Simulation summary

formula; system; method; remark; surface stress along the 5.04 Å cell edge (tensile positive) [N/m]; transverse surface stress (90° to the 5.04 Å cell axis, tensile > 0) [N/m]; absolute in-plane shear surface stress parallel to the 5.04 Å cell edge [N/m]
freestanding HfO2 membrane with (100) faces and 6 cation layers, derived from the antipolar orthorhombic Pbca polymorph; indexed on a 10.0 × 5.2 × 5.0 Å cell, with 1 H2O taken up on each face per 26 Å² cell; r²SCAN+rVV10; not checked against measurements; -3.01; 0.41; 0.33
free-standing (001) slab of polar orthorhombic (Pca21) Hf0.5Zr0.5O2 with 6 cation layers; polar axis c, Hf and Zr in alternate planes, with 4 H2O taken up on each face and 1 × (H⁺ taken off on the positive face and H⁺ added on the negative face) per 26 Å² cell; r²SCAN+rVV10; not checked against measurements; 0.32; -1.18; 0.37